Calculated properties

When Ta3NbVN5 (P3m1) is calculated with MACE-MPA-0 (machine-learned potential) (remark: without LO-TO splitting), the highest zone-center phonon frequency is 551 cm-1. When silicon telluride (R-3m) (at the lattice parameters of Ge2Te3) is calculated with rVV10 (remark: without LO-TO splitting), the highest zone-center phonon frequency is 276 cm-1. When Mo2IrNi (Cmmm) is calculated with r2SCAN+rVV10, the density of states within about 0.2 eV of the Fermi level is 0.780 states/eV per atom and the mean Fermi velocity is 4.045 10⁵ m/s. When Cu4ZnZr (F-43m) is calculated with AM05, the density of states within about 0.2 eV of the Fermi level is 0.276 states/eV per atom.